[r2SCAN+rVV10] bare Ge(100) in the p(2×2) buckled-dimer reconstruction, In atom (in CH3In; bonded to C, and to 2 Ge of the surface) of the adsorbed product of the step InMe2* → InMe* + Me* (earlier: InMe3 dissociates at its bond to Me), 0.78 nm⁻² coverage (remark: the product may have lower forms): In-C bond distance = 2.17 Å, d_min(In_ads–Ge_surf) = 2.68 Å, longest In–Ge bond length to the surface = 2.69 Å, vertical distance above the highest heavy atom of the adsorbate-free surface = 1.2 Å